DFT results

formula, system, method, remark, result
interstitial C near the interface between nitrided SiO2 and the polar faces of 4H-SiC, "5.5 Å into the amorphous SiO2 from interface 1, the Si face, (0001), of 4H-SiC against nitrided SiO2, bonded to 1 O + 1 Si at charge +2, bonded to 1 O + 2 Si at charge -1", TASK, one site in one model; a metastable level in HSE06; includes a wider rearrangement of the stack; the same calculation in HSE06 missed its lab check, transition level above valence band of 4H-SiC (+2/+1) 0.50 eV
C interstitial near the Al2O3/4H-SiC(0001) interface, "3.6 Å into the 4H-SiC from interface 2, the C face, (000-1), of 4H-SiC against Al2O3, bonded to 1 C + 3 Si at charge +2, bonded to 1 C + 3 Si at charge -2", TASK, one site in one model; a metastable level in HSE06; includes a wider rearrangement of the stack; not converged with the cell's size; the same calculation in HSE06 missed its lab check, transition level above valence band of 4H-SiC (+2/+1) 0.96 eV; transition level above valence band of 4H-SiC (+1/0) 0.62 eV